1. rubidium strontium iodide (Rb₂Sr₃I₈) (#12): DFT-r2SCAN mean atomic volume 53 A^3/atom
2. Ti₃CS (#186): DFT-r2SCAN mean atomic volume 14 A^3/atom
3. inverse spinel NiFe2O4 (Imma): r2SCAN+U mean atomic volume 10 A^3/atom
4. aluminum hafnium nitride (AlHfN₂) (#123): DFT-r2SCAN mean atomic volume 10 A^3/atom
5. sodium iridium fluoride (NaIrF₆) (#148): DFT-r2SCAN mean atomic volume 14 A^3/atom
6. bismuth indium sulfide (BiInS₂) (#63): DFT-r2SCAN mean atomic volume 26 A^3/atom
7. Sr3CrSe5 (P63/mcm): DFT-r2SCAN mean atomic volume 25 A^3/atom
8. Zr-Bi compound Zr₅Bi (#65): DFT-r2SCAN mean atomic volume 23 A^3/atom